DFT results

DFT (LDA) predicts that a 2D slab of trigonal Li$_2$HfBr$_6$ (lithium hafnium bromide) in P$\bar{3}$1m, trigonal (1-layer-thick film) (remark: doubtful: it includes the strain energy of another functional's geometry) has a heat of formation of -1.76 eV atom⁻¹.
MACE-MPA-0 (machine-learned potential) gives monoclinic Hg1 S1 Se1 Te1 Zn2 in Cm, monoclinic a heat of formation of -0.45 eV atom⁻¹.